DFT results

We ran r2SCAN+SOC on the (110) surface of Nb-Rh-Pt compound Nb4RhPt3 [P4/mmm, tetragonal] (d_slab = 5.9 Å) and found that its DOS near EF (about ±0.2 eV) is 0.767 states/eV per atom. We ran GGA-PBEsol on Ga2S2Se [I4_1md, tetragonal] and found that its formation energy from the elements is -0.64 eV/atom. We ran r2SCAN meta-GGA on the monoclinic GdNbO4 (110) surface (d_slab = 9.6 Å) and found that its net magnetic moment μ is 1.17 Bohr magnetons per atom. We ran HSE06 hybrid DFT on BaNiRuGe2 (barium nickel ruthenium germanide) [I-4m2, tetragonal] and found that its calculated energy gap is 0.00 eV. We ran r2SCAN meta-GGA on the (110) surface of Zr-Fe-Rh-Ga compound ZrFeRhGa [F-43m, cubic] (d_slab = 6.5 Å) and found that its avg. NN distance rNN is 2.600 Å, its film thickness t from the outermost nuclear positions is 4.520 Å and its closest atom–atom distance is 2.575 Å. When the Ag-Cu compound Ag4Cu5 [Cm, monoclinic] is calculated with HSE06 hybrid DFT, the DOS near EF (about ±0.4 eV) is 0.243 states/eV per atom. We ran r2SCAN meta-GGA on Fe substituting for Cr (site 1 of 2) in CaCrF5 [C2/m] (1 in 4) and found that its substitution energy E_sub is 1.95 eV. When Pb at the Sn position in Pd-Cu-Sn compound Pd2CuSn [P4/mmm, tetragonal] (sublattice concentration 1/8) is calculated with r2SCAN meta-GGA, the DOS near EF (about ±0.4 eV) is 0.402 states/eV per atom. We ran HSE06 hybrid DFT on Hf at the Sn position in stannite-type Cu2CdSnSe4 (sublattice concentration 1/4) and found that its calculated widest gap in the density of states around EF is 0.986 eV and its calculated energy separation between the highest filled and lowest empty states is 0.986 eV. In experiments on undoped Cu2CdSnSe4 (I-42m), the band gap is 0.9 eV. We ran GW (G₀W₀@r2SCAN) on Ge at the B position in BaBF5 [Pmn2_1, orthorhombic] (sublattice concentration 1/4) (remark: doubtful) and found that its calculated widest gap in the density of states around EF is 4.970 eV. We ran SevenNet-l3i5 (machine-learned potential) on the Zr-Zn-Sn compound Zr2Zn3Sn3 [Pmmm, orthorhombic] and found that its average volume per atom is 20.0 Å³/atom. When the (001) surface of Mg3IrCu [Cmcm] (8.9 Å film) is calculated with r2SCAN+SOC, the WF is 3.86 eV.